DFT results

CuSn3O4 in P4mm, -0.8% biaxial strain in the (001) plane by LDA -> calculated bandgap 0.00 eV
Sr₄RhTaO₈ in C2/m, sheared by +2.25% between the [100] and [010] axes by GGA-PBEsol -> E_strain 1.308 meV/atom, τ_shear 1.347 GPa
Ga-I, -2.4% strain along the [010] axis, no transverse cell relaxation by GGA-PBEsol -> mean nearest-neighbour distance 2.466 angstrom, minimum first-shell distance around Ga 2.466 angstrom, longest center-to-vertex distance in the Ga coordination polyhedron 2.759 angstrom
Sn₅Si₉ in R3m by GGA-PBEsol -> atomic volume 24.8 A^3/atom